According to rev-vdW-DF2, the band of the O-H stretch of OH bonded to Hf and Si (one mode per cell) at the reacting site before the step Hf-O-H* + SiMe3(NMe2) → Hf-O-SiMe3* + HNMe2 (earlier: HfCl4 binds at O-H and loses Cl as HCl, then H2O replaces the grafted group's Cl with OH, releasing HCl (three times)) on α-cristobalite SiO2(101) with 4.9 single silanols per nm² (1.6 nm² cell) (remark: such values missed their lab check in r2SCAN+rVV10) has a harmonic wavenumber of 3574 cm-1.

According to GGA-PBEsol, the band of the rock of CH3 bonded to N (mixed with the antisymmetric N-C stretch of CH3 bonded to N; the 3rd highest in wavenumber of 3 such; 2 modes per cell) at the reacting site after the step HfCp(NMe2)3 → Hf(C5H5)(NMe2)2* + NMe2* on unpassivated Si(100) reconstructed into asymmetric dimers with p(2×2) periodicity (slab model with a cell area of 1.2 nm²) (remark: the product may have lower forms) has a harmonic wavenumber (intensity-weighted mean) of 1027 cm-1.

According to r2SCAN+rVV10, the band of the bend of NH bonded to two Si (the higher in wavenumber of 2 such; 3 modes per cell) at the reacting site after the step N-H* + SiHCl3 → N-SiHCl2* + HCl on β-Si3N4(0001) with 6.0 NH2 and 6.0 NH per nm² (1.5 nm² cell) (remark: such values missed their lab check in r2SCAN+rVV10; the product may have lower forms) has a harmonic wavenumber (intensity-weighted mean) of 1202 cm-1 and a harmonic wavenumber with D in place of H of 1034 cm-1.